Simulation summary

Task: estimate the RPBE at r2SCAN's lattice result for interstitial C in diamond cubic Si (Fd-3m) (charge -1, Cs symmetry, local vibrational mode: the highest of 2).
Answer: harmonic wavenumber for a supercell of 64 lattice sites with single-k-point sampling 995 1/cm

Task: estimate the GGA-PBEsol result for the band of the Si-O stretch of OH bonded to Si (mixed with the motion of the slab's own bonds; bend of OH bonded to Si; the higher in wavenumber of 2 such; 3 modes per cell) at the reacting site after the step O-H* + O-MoCl4* → (O)2MoCl3* + HCl (earlier: MoCl5 binds at O-H and loses Cl as HCl) on amorphous SiO2 with 4.1 OH per nm² (1.5 nm² cell) (remark: such values missed their lab check in r2SCAN+rVV10; one small patch, and a learned potential made the glass; the product may have lower forms).
Answer: intensity-weighted mean harmonic frequency 965 1/cm